Simulation summary

[r2SCAN ΔSCF on r2SCAN+rVV10 geometries] Si(100)-(2×1), with one OH and one H on each dimer, and every OH on the same side of the row, surface Si atom (bonded to H and 2 Si, and to C of the adsorbate; 1.4 Å below the adsorbate-free surface's top heavy atom) beside reacted butanal (inserted into a surface Si-Si bond), coverage 0.85 per nm² (remark: other products may be lower): core-level Si 2p3/2 binding energy (from the vacuum level of the adsorbate-free surface, calibrated to one measured line) = 103.92 eV, core-level Si 2p3/2 binding-energy shift (relative to the substrate's own line) = 0.35 eV, initial-state part of the Si 2p3/2 shift (relative to the substrate's own line) = -0.12 eV, final-state (screening) part of the Si 2p3/2 shift (relative to the substrate's own line) = 0.47 eV
[r2SCAN ΔSCF on r2SCAN+rVV10 geometries] α-cristobalite SiO₂(101) surface with 4.9 F atoms per nm², surface Si atom (bonded to F and 2 O, and to O of the adsorbate; 1.5 Å below the adsorbate-free surface's top heavy atom) beside adsorbed atomic O, areal coverage of 0.61 per square nanometer (remark: its lab check passed, but had no case like this; a bond of the surface opens): core-level Si 2p3/2 binding energy (from the vacuum level of the adsorbate-free surface, calibrated to one measured line) = 110.02 eV, core-level Si 2p3/2 binding-energy shift (relative to the substrate's own line) = 0.24 eV, initial-state part of the Si 2p3/2 shift (relative to the substrate's own line) = 0.09 eV, final-state (screening) part of the Si 2p3/2 shift (relative to the substrate's own line) = 0.15 eV